α-AlF3(01-12), five-coordinated site, reaction Al* + 3 F* + 2 pyridine(g) → Al vacancy + AlF3(py)2(g) (py = pyridine) at a top Al atom (originally bonded to 5 F), 1.92 nm^2 surface supercell | RPBE//r2SCAN+rVV10 (remark: not checked against measurements) | overall reaction energy per atom removed: 1.30 eV
LaF3 bulk (P-3c1), etch reaction LaF3(s) + 2 CH3COOH(g) → LaF(CH3COO)2(g) + 2 HF(g) | HSE06-D3(BJ)//r2SCAN+rVV10 (remark: only r2SCAN+rVV10 has a lab check's verdict) | overall reaction energy per atom removed: 4.03 eV
MgCl2 bulk (R-3m), etch reaction MgCl2(s) + 2 CF3COOH(g) → Mg(CF3COO)2(g) + 2 HCl(g) | r2SCAN+rVV10 | overall reaction energy per atom removed: 2.18 eV
F-terminated α-Al2O3(0001) (15.3 F/nm²), reaction Al* + 3 F* + HCl(g) → Al vacancy + AlF2Cl(g) + HF(g) at a top Al atom (originally bonded to 3 O and 3 F), 1.37 nm^2 surface supercell | RPBE//r2SCAN+rVV10 (remark: r2SCAN+rVV10 missed its lab check on which materials etch) | overall reaction energy per atom removed: 2.64 eV
HfF4(100), reaction Hf* + 4 F* + 2 CH3OH(g) → Hf vacancy + HfF2(OCH3)2(g) + 2 HF(g) at a top Hf atom (originally bonded to 6 F), 1.52 nm² cell | RPBE//r2SCAN+rVV10 (remark: r2SCAN+rVV10 missed its lab check on which materials etch) | overall reaction energy per atom removed: 1.72 eV
clean anatase TiO2(101), reaction Ti* + 4 CH3OH(g) → Ti vacancy holding 4 H + Ti(OCH3)4(g) at a top Ti atom (originally bonded to 5 O), 1.55 nm^2 surface supercell | ωB97M-V//r2SCAN+rVV10 (remark: r2SCAN+rVV10 missed its lab check on which materials etch) | overall reaction energy per atom removed: -0.53 eV
ScF3 bulk (Pm-3m), etch reaction ScF3(s) + 2 H(Me2amd)(g) → ScF(Me2amd)2(g) + 2 HF(g) (Me2amd = N,N'-dimethylacetamidinate) | ωB97M-V//r2SCAN+rVV10 (remark: only r2SCAN+rVV10 has a lab check's verdict) | overall reaction energy per atom removed: 4.15 eV
amorphous HfO2 film surface carrying 6.7 fluorine atoms per nm², reaction Hf* + 4 F* + 4 SiBr4(g) → Hf vacancy + HfBr4(g) + 4 SiFBr3(g) at a top Hf atom (originally bonded to 5 F and 1 O), 1.19 nm^2 surface supercell | HSE06-D3(BJ)//r2SCAN+rVV10 (remark: r2SCAN+rVV10 missed its lab check on which materials etch; one patch of a glass that a learned potential made; the surface is metastable, as it has a lower form) | overall reaction energy per atom removed: 2.77 eV
InF3(01-12) slab, reaction In* + 3 F* + 3 HNMe2(g) → In vacancy + In(NMe2)3(g) + 3 HF(g) at a top In atom (originally bonded to 6 F), 1.17 nm^2 surface supercell | rev-vdW-DF2//r2SCAN+rVV10 (remark: r2SCAN+rVV10 missed its lab check on which materials etch) | overall reaction energy per atom removed: 5.91 eV
amorphous HfF4, reaction Hf* + 4 F* + 3 HI(g) → Hf vacancy + HfFI3(g) + 3 HF(g) at a top Hf atom (originally bonded to 6 F), 1.39 nm² cell | ωB97M-V//r2SCAN+rVV10 (remark: r2SCAN+rVV10 missed its lab check on which materials etch; one site of one small amorphous model) | overall reaction energy per atom removed: 4.07 eV
LaCl3 bulk (P63/m), etch reaction LaCl3(s) + 3 Hacac(g) → La(acac)3(g) + 3 HCl(g) | RPBE//r2SCAN+rVV10 (remark: only r2SCAN+rVV10 has a lab check's verdict) | overall reaction energy per atom removed: 1.15 eV
bulk YF3 (Pnma), etch reaction YF3(s) + CH3OH(g) → YF2(OCH3)(g) + HF(g) | HSE06-D3(BJ)//r2SCAN+rVV10 (remark: only r2SCAN+rVV10 has a lab check's verdict) | overall reaction energy per atom removed: 5.02 eV